Calculated properties

With HSE06, we obtain for the lithium yttrium plutonium telluride Li3YPu2Te6 (C2/m) a computed band gap of 1.57 eV.
Calculations on the scandium osmium germanide Sc4Os7Ge6 (Im-3m) with r2SCAN yield a computed band gap of 0.00 eV.
With r²SCAN+rVV10, we obtain for C8H12O4 (P-1) a computed band gap of 4.87 eV.
Calculations on Ca2 Ge1 O1 Sr1 (P4/mmm) with r2SCAN yield a computed band gap of 0.00 eV.